First-principles data

Task: estimate the optB88-vdW result for In3As2Sb in #44.
Answer: E_form -0.16 eV/atom